Compound, Symmetry, Case, Functional, Result
Mg15BeGe16Sb31P, P1, -, HSEsol, ΔEf -0.10 eV/atom
Lu2NiGe6 (110), C2/m, ISPIN = 1, r²SCAN+rVV10, surface formation energy 1.47 J m-2
BaSrCdMoO6, R-3, -, r²SCAN+rVV10, average electron effective mass 3.82 m0
Tl2Te (0001), P63/mmc, -, DFT (r2SCAN), surface formation energy 0.10 J m-2
HgMo2Te4, P-3m1, -, r²SCAN+rVV10, crystal density 8.01 g/cm³; cohesion energy 3.46 eV/atom
CaCo3V4O12, P1, -, r²SCAN+U, K0 211 GPa
AgCo3O6, Cmcm, -, DFT (r2SCAN), crystal density 5.14 g/cm³; E_hull (compound itself excluded from the hull) 65 meV/atom; cohesion energy 4.42 eV/atom; density of states at the Fermi level 0.53 per eV per atom
HeSc2Hf3N6, C2/m, -, DFT (r2SCAN), magnetization M 0.00 μB per atom